Calculated properties

[r2SCAN meta-GGA] BGaAl₂Sb₄ (Cm): cell volume per atom = 26 Å3/atom
[DFT (PBE)] TiHfCN (P4/mmm): unit-cell edge length a = 3.182 Å, c-axis length = 4.409 Å, theoretical density = 9.385 g/cm3, mean nearest-neighbour distance = 2.205 Å, d_min(Hf–first shell) = 2.205 Å, longest Hf bond length in the first coordination shell = 2.250 Å